Calculated properties

GGA-PBE gives substitutional hafnium on the niobium site (site 2 of 3) in Nb4AsP3 (C2) (12.5% Hf substitution) (remark: doubtful) a density of states within about 0.4 eV of the Fermi level of 0.371 states/eV per atom.
GGA-PBE predicts that ZrTiNb2B8 (Cmmm) has a density of states within about 0.4 eV of the Fermi level of 0.262 states/eV per atom and an energy of mixing from ZrNb3B8 and ZrTi3B8 in the P6/mmm structure of -8.964 meV/atom.
GGA-PBE gives a neutral vacancy on the molybdenum sublattice in NbMoB4 (P6/mmm) (periodic cell with 24 atoms) a density of states within about 0.4 eV of the Fermi level of 0.322 states/eV per atom.
GGA-PBE gives Ga substituting for Al in B20 PtAl (P213) (12.5% Ga) a density of states within about 0.4 eV of the Fermi level of 0.185 states/eV per atom.
GGA-PBEsol gives substitutional copper on the nickel site in Ni2B (I4/mcm) (substituted fraction x = 1/16) a density of states within about 0.4 eV of the Fermi level of 0.604 states/eV per atom.
r²SCAN predicts that NiCuAl2 (Cm) has a density of states within about 0.4 eV of the Fermi level of 0.236 states/eV per atom.
PW91 gives Ba2ZrMnO6 (P4/mmm) (remark: not the ground state) a density of states within about 0.4 eV of the Fermi level of 0.124 states/eV per atom, a spin polarisation near the Fermi level of 72.71 % and a largest spin moment on one atom of 2.845 μB.
GGA-PBEsol predicts that neutral oxygen at an interstitial site in HfTiSi4 (F222) (periodic cell with 36 atoms) has a density of states within about 0.4 eV of the Fermi level of 0.324 states/eV per atom.
MS2 predicts that VCoSi (Pnma) has a density of states within about 0.4 eV of the Fermi level of 0.568 states/eV per atom.
GGA-PBEsol gives Sb substituting for Nb in Hf2Ta3NbN6 (P-6m2) (1 in 4) a density of states within about 0.4 eV of the Fermi level of 0.297 states/eV per atom.
GGA-PBE predicts that substitutional carbon on the nitrogen site (next to 4 Hf and 2 Zr) in HfZrN2 (P-1) (substituted fraction x = 1/16) has a density of states within about 0.4 eV of the Fermi level of 0.310 states/eV per atom.
DFT-LDA predicts that Ru3RhAl4 (Im-3m) has a density of states within about 0.4 eV of the Fermi level of 0.630 states/eV per atom.
RPBE gives FeB-type HfSi a density of states within about 0.4 eV of the Fermi level of 0.284 states/eV per atom.
GGA-PBEsol gives substitutional gallium on the silicon site in tetragonal WSi2 (I4/mmm) (5.56% Ga-doped, under -0.5% (001) epitaxial strain) a density of states within about 0.4 eV of the Fermi level of 0.168 states/eV per atom.
r2SCAN+rVV10 gives Sn substituting for Al (next to 6 Ni) in PtNi2CuAl6 (P3m1) (1 in 18) a density of states within about 0.4 eV of the Fermi level of 0.198 states/eV per atom.
r²SCAN gives WVS3Se (P3m1) a density of states within about 0.4 eV of the Fermi level of 0.208 states/eV per atom, a spin polarisation near the Fermi level of -38.58 % and a largest spin moment on one atom of 0.844 μB.
GGA-PBE predicts that Ir2AgCu2Al5 (Cm) has a density of states within about 0.4 eV of the Fermi level of 0.355 states/eV per atom.
r²SCAN predicts that a neutral vacancy on the titanium sublattice (site 1 of 2) in HfWTi2O8 (Cmm2) (periodic cell with 24 atoms) has a density of states within about 0.4 eV of the Fermi level of 0.000 states/eV per atom.
PBE+D3(BJ) gives substitutional tantalum on the titanium site (next to 6 Se) in Ti2SSe3 (P3m1) (substituted fraction x = 1/8) (remark: doubtful) a density of states within about 0.4 eV of the Fermi level of 0.452 states/eV per atom.
r2SCAN+D4 predicts that Au2InGa2 (P6_3/mmc) has a density of states within about 0.4 eV of the Fermi level of 0.303 states/eV per atom.
GGA-PBE gives neutral hydrogen at an interstitial site in rhombohedral Sb (R-3m) (periodic cell with 32 atoms) (remark: doubtful) a density of states within about 0.4 eV of the Fermi level of 0.252 states/eV per atom.
GGA-PBEsol gives a neutral vacancy on the gold sublattice (site 1 of 2) in PdAu3 (I4/mmm) (periodic cell with 32 atoms) a density of states within about 0.4 eV of the Fermi level of 0.352 states/eV per atom.
RPBE gives substitutional tungsten on the molybdenum site in NbMoS2Se2 (P3m1) (substituted fraction x = 1/4) (remark: doubtful) a density of states within about 0.4 eV of the Fermi level of 0.381 states/eV per atom.
revTPSS predicts that substitutional tin on the silicon site (9-fold site) in TiPdSi2 (P2_1/m) (6.25% Sn substitution) has a density of states within about 0.4 eV of the Fermi level of 0.460 states/eV per atom.
r²SCAN gives substitutional fluorine on the oxygen site in rutile RhO2 (25% F substitution) (remark: doubtful: the average over energy may be far from the value at the Fermi level itself, and can even change the other way) a density of states within about 0.4 eV of the Fermi level of 0.500 states/eV per atom.
r2SCAN+D3(BJ) predicts that monoclinic MoTe2 has a density of states within about 0.4 eV of the Fermi level of 0.297 states/eV per atom.
GGA-PBE gives Zr3Ag4Ge2 (P31m) a density of states within about 0.4 eV of the Fermi level of 0.484 states/eV per atom.
GGA-PBEsol predicts that a neutral vacancy on the cobalt sublattice (site 1 of 2) in Co3NiSi8 (Cmmm) (periodic cell with 24 atoms) has a density of states within about 0.4 eV of the Fermi level of 0.264 states/eV per atom.
GGA-PBEsol predicts that a neutral vacancy on the tungsten sublattice in WMoC (P3m1) (periodic cell with 27 atoms) has a density of states within about 0.4 eV of the Fermi level of 0.448 states/eV per atom.
GGA-PBEsol gives TaWMo2P4 (Amm2) a density of states within about 0.4 eV of the Fermi level of 0.436 states/eV per atom, a shear modulus (Hill average) of 138.5 GPa, a Young's modulus (Hill average) of 347.4 GPa and a Poisson's ratio (Hill average) of 0.254.
GGA-PBE predicts that a neutral silicon-on-titanium antisite defect (8-fold site) in hexagonal Ti5Si3 (periodic cell with 32 atoms) has a density of states within about 0.4 eV of the Fermi level of 0.715 states/eV per atom.
LAK gives B substituting for Sn in alpha-Sn (Fd-3m) (1 in 32) a density of states within about 0.4 eV of the Fermi level of 0.100 states/eV per atom.